CrSnO$_4$ (P2$_1$/c)
functional: r²SCAN+U
rms displacement at 298 K (O, a): 0.073 Å
rms displacement at 298 K (O, b): 0.073 Å
rms displacement at 298 K (O, c): 0.071 Å

SrZnOSe (P6$_3$mc)
functional: DFT-r2SCAN
mean longitudinal polar phonon: 37 meV

Mg$_2$GaPN$_4$ (Pmn2$_1$)
functional: DFT-r2SCAN
isochoric specific heat at 298 K: 0.621 J/(g K)

RhV$_3$S$_6$ (P$\bar{1}$)
functional: r²SCAN+U and PBEsol+U
highest polar longitudinal frequency: 371 cm-1

YBO$_3$ (Cmcm), at 600 K
functional: DFT-r2SCAN
frequency below which heat is carried (50%): 81 cm-1
frequency below which heat is carried (90%): 257 cm-1

GaO (P4$_1$2$_1$2)
functional: DFT-r2SCAN
static dielectric constant: 7

SrLa$_2$HfO$_6$ (R3), at 300 K
functional: DFT-r2SCAN
frequency below which heat is carried (50%): 45 cm-1
frequency below which heat is carried (90%): 126 cm-1

β-NiGa
functional: DFT-r2SCAN
strongest Raman line efficiency: 0 ×10⁻⁹ per cm per sr
total Raman efficiency: 0 ×10⁻⁹ per cm per sr

Zr2IrSi2 (P4/mbm)
functional: PBEsol + spin-orbit coupling
superconducting temperature at other mu star (0.10): 0.43 K
superconducting temperature at other mu star (0.16): 0.00 K

Ag$_2$GaAlS$_4$ (I$\bar{4}$)
functional: DFT-r2SCAN
refractive indices for light polarised (across c): 2.415
refractive indices for light polarised (along c): 2.346

Mg$_3$Ni$_2$Ga (Fd$\bar{3}$m)
functional: DFT-r2SCAN
resistivity rise at 300 K: 0.37 % per K
resistivity at 77 K: 1.5 μΩ cm
resistivity of 8nm wire along best of three axes at 300 K: 30 μΩ cm
current weighted mean free path at 300 K: 14 nm
Drude lifetime at 300 K: 23 fs
electronic thermal conductivity by Wiedemann Franz at 300 K: 64 W/(m K)

ZnMnP2O7 (P21/c), at 600 K
functional: r²SCAN+U
lattice thermal conductivity within one 100 nm grain (a): 1.9 W/(m K)
lattice thermal conductivity within one 100 nm grain (b): 1.7 W/(m K)
lattice thermal conductivity within one 100 nm grain (c): 1.7 W/(m K)